First-principles data

PBEsol predicts that a (001)-oriented baddeleyite-type HfO2 surface (10.3 Å thick) has an ionization energy of 7.12 eV. PBEsol gives a (110)-oriented half-Heusler YAuSn surface (11.7 Å thick) a calculated band gap of 0.00 eV. PBEsol gives a tungsten-on-vanadium substitution in Be2TaVB2 (space group P-6m2) (sublattice concentration 1/4) a density of states within about 0.4 eV of the Fermi level of 0.177 states/eV per atom. r2SCAN predicts that the (010) surface of TiSi (space group Cmmm) (10.3 Å film) has a work function of 3.65 eV. PBEsol gives a (001)-oriented RuNiGe2 surface (space group P21/m) (6.3 Å thick) a density of states within about 0.2 eV of the Fermi level of 0.517 states/eV per atom. r2SCAN gives Al substituting for Si (site 3 of 4) in CoNi3Si4 (space group Pm) (1 in 16) a substitution energy of 0.10 eV. r2SCAN gives a tungsten-on-molybdenum substitution (site 1 of 2) in MoN (space group P63/mmc) (sublattice concentration 1/16) a density of states within about 0.4 eV of the Fermi level of 0.407 states/eV per atom. PBEsol gives P substituting for C (site 3 of 6) in TaSiC2 (space group P3m1) (1 in 18) a density of states within about 0.4 eV of the Fermi level of 0.333 states/eV per atom. PBE gives a (110)-oriented VNiSi surface (space group F-43m) (3.9 Å thick) (remark: doubtful) a density of states within about 0.2 eV of the Fermi level of 0.392 states/eV per atom and a spin polarisation near the Fermi level of 64.63 %. PBEsol gives TiGeN2O (space group Cc) a mean electronic relative permittivity of 4.914 and a long-wavelength refractive index (mean over directions) of 2.217. PBE predicts that an aluminum-on-zinc substitution (site 2 of 6) in Zn6S5Se (space group P3m1) (sublattice concentration 1/18) has a lattice constant a of 3.898 Å, a lattice constant c of 19.11 Å, a mean distance from the doped site to its 4 nearest neighbours of 2.315 Å and a change in volume per atom of 1.512 %. r2SCAN predicts that an isolated sheet of MgAl2H8 has an ionization energy of 8.18 eV. r2SCAN predicts that a neutral oxygen monovacancy (site 1 of 2) in Lu3GaO6 (space group R-3) (supercell size: 40 atoms) has a mean outward shift of the defect site's first shell of neighbours of -0.064 Å and a largest shift of a host atom of 0.605 Å. LDA predicts that an isolated sheet of MoTe2 has an electron affinity of 3.90 eV. PBEsol gives a (100)-oriented YAlO3 surface (space group Pnma) (10.7 Å thick) a calculated band gap of 3.59 eV. HSE06@PBE predicts that a (110)-oriented zinc-blende InP surface (space group F-43m) (8.4 Å thick) has a calculated smallest direct gap of 1.792 eV. When bulk InP (F-43m) is measured, the band gap is 1.3 eV (300 K). PBEsol predicts that a (100)-oriented orthorhombic Ag3Sn surface (7.2 Å thick) has a work function of 4.49 eV. PBEsol predicts that a (010) surface slab of TaTiSi2 (approximately 10 Å thick, indexed in the ordered unit cell, with Hf on the outermost Ta sites) has a calculated band gap of 0.00 eV. PBEsol predicts that a (100)-oriented Ga3PAs2 surface (space group Pmn21) (5.9 Å thick) has an electron affinity of 4.94 eV. PBE gives ZnSiN2 (space group P3m1) a volume of 10.8 Å³ per atom. PBEsol gives Mo3CrN4 (space group P-3m1) a bulk modulus of 379 GPa. MACE-MPA-0 (machine-learned potential) gives wolframite-type ScTaO4 a volume of 12.0 Å³ per atom. PBE predicts that Ta3CN2 (space group Amm2) has a lattice constant a of 2.935 Å, a lattice constant b of 9.233 Å and a lattice constant c of 5.222 Å. PBEsol gives a (110)-oriented fct FePt surface (9.5 Å thick) a work function of 4.99 eV. HSE06 gives an isolated sheet of CdI2 an electron affinity of 3.62 eV. EAM (force field) gives a (11-20)-oriented AuAg surface (space group P-6m2) (8.7 Å thick) a surface energy of 1.12 J/m². PBE+D3 predicts that a (11-20)-oriented ordered In0.5Ga0.5Sb surface (space group P3m1) (8.9 Å thick) has a calculated band gap of 0.95 eV. In experiments on bulk In0.5Ga0.5Sb (alloy, F-43m), the band gap is 0.43 eV. BLYP predicts that CoNi4Al3Si2 (space group Amm2) has a magnetic moment of 0.03 μB per atom. vdW-DF-cx gives ScInGa2O6 (space group R3) an electron effective mass of 0.28 electron masses. r2SCAN predicts that an isolated sheet of ordered W0.5Mo0.5S1.5Se0.5 (space group Cm) (2 layers thick) has a calculated smallest direct gap of 1.506 eV. MS2 gives an isolated sheet of C a work function of 4.02 eV. PBE predicts that a (010)-oriented ScNb2VB4 surface (space group Amm2) (6.6 Å thick) has a mean distance to the nearest neighbour of 2.038 Å, a distance between the film's outermost nuclei of 5.357 Å and a shortest distance between two atoms of 1.734 Å.